Computed values

formula; symmetry; functional; V/N [Å^3/atom]
ThCu2Ba2Te5; C2/m; r²SCAN+rVV10; 31.6